Cl2PZr2 (P-3m1)
functional: r2SCAN+D4
elongation of the equilibrium crystal habit: 1
flatness of the equilibrium crystal habit: 8.22
largest {hkl} Wulff area fraction: 80 %
mean surface energy of the equilibrium morphology: 0.21 J m-2
sphericity of the equilibrium crystal shape: 0.48